| Compound | Space group | Method | Remark | net spin moment [μB per atom] |
|---|---|---|---|---|
| Pb$_{8}$Li$_{6}$NaCl$_{24}$ | P-1, No. 2 | HSEsol | - | 0.00 |
| RhPdGa | Pnma | r²SCAN | - | 0.00 |
| Zr$_{5}$Y$_{2}$Li$_{2}$N$_{8}$ | P-3m1, No. 164 | r²SCAN | - | 0.00 |
| In$_{2}$ScTl$_{3}$Se$_{6}$ | I4/mcm, No. 140 | r2SCAN+rVV10 | - | 0.00 |
| Zn24Se6S17 | Pm | r2SCANh | - | 0.00 |
| Zr$_{27}$O$_{11}$ | P321, No. 150 | r²SCAN | - | 0.00 |
| Ta$_{9}$Ti$_{11}$Ge$_{6}$C$_{16}$As$_{2}$ | R-3m, No. 166 | r²SCAN | - | 0.00 |
| FeLiGeO$_{4}$ | Pnma, No. 62 | r2SCAN+U | - | 0.00 |
| TaY$_{5}$N$_{6}$ | C2/c, No. 15 | r²SCAN | - | 0.00 |
| CuLiP$_{2}$N$_{4}$ | Pc, No. 7 | r²SCAN | - | 0.00 |
| Sr$_{2}$Li$_{3}$SbO$_{6}$ | Fddd, No. 70 | r²SCAN | - | 0.00 |
| CaNa$_{2}$Br$_{4}$ | I4/mmm, No. 139 | r2SCAN+rVV10 | - | 0.00 |
| Ag$_{3}$SbSe$_{2}$S$_{2}$ | C2, No. 5 | r2SCAN+rVV10 | - | 0.00 |
| Mo$_{8}$Al$_{7}$MgO$_{24}$ | P1, No. 1 | r2SCAN+U | the magnetic order is undecided | 0.03 |
| GaTe | R3m, No. 160 | r2SCAN+rVV10 | - | 0.00 |
| AlBiTe$_{2}$ | P-3m1, No. 164 | r2SCAN+rVV10 | - | 0.00 |
| Hf$_{8}$PdGe$_{4}$Te$_{8}$ | P3m1, No. 156 | r²SCAN | - | 0.00 |
| TaTlF$_{8}$ | P-1, No. 2 | r2SCAN+rVV10 | - | 0.00 |
| Hg$_{3}$AgY$_{4}$ | Im-3m, No. 229 | r²SCAN | - | 0.00 |
| ZrHf$_{2}$Sc$_{6}$ | Amm2, No. 38 | GGA-PBEsol | - | 0.00 |
| Al2Te3 | Cc | r²SCAN | - | 0.00 |
| Ta4Pt3Se6S8 | P-3 | r²SCAN | the magnetic order is undecided | 0.12 |
| Pd$_{3}$As$_{2}$ | Ibam, No. 72 | r²SCAN | - | 0.00 |
| CoUGeH$_{2}$ | P6$_{3}$/mmc, No. 194 | GGA-PBEsol | the magnetic order is undecided | 0.25 |